tetragonal NiCo5MoTa [P4/mmm, no. 123] / PBEsol / N(E) within ~0.2 eV of EF: 0.814 states/eV per atom / spin polarisation near the Fermi level: -3.12 % / largest local spin magnetic moment μ_spin: 0.235 μ_B
hexagonal Al3PtCoPdHf3 [P-6, no. 174] / PBEsol / N(E) within ~0.2 eV of EF: 0.468 states/eV per atom
Y4SnPTe2 [Imma], C2/m order with 62% unlike pairs / PBEsol / volume: 26.9 Å³/atom
orthorhombic Pt3Pd2Co4Fe [Pmm2, no. 25] / PBEsol / N(E) within ~0.2 eV of EF: 1.079 states/eV per atom / spin polarisation near the Fermi level: -66.35 % / largest local spin magnetic moment μ_spin: 2.909 μ_B